Calculations on UPd4Sn [F-43m] with optB88-vdW yield a volume per atom of 18.4 Å^3/atom.